At the r2SCAN+rVV10 level, LiNpO4 (space group P21/c) shows an atomic volume of 13 Å³ per atom.

According to PBE, IrPtSn2 (space group P-3m1) has a net magnetic moment μ of 0.0 μB per atom.

At the r2SCAN+rVV10 level, K5Ru4Zn2As6 (space group I4/mmm) shows a calculated density of 5.15 g cm⁻³, an energy relative to competing phases of 18 meV atom⁻¹, a cohesive energy of 3.61 eV atom⁻¹ and a N(EF) of 0.27 per eV per atom.

According to PBEsol, Si: the Si(001) surface with 1 C, 2 Si and 2 H added, structure c1cd03 has an E_rel (start = 0) of -0.16 eV.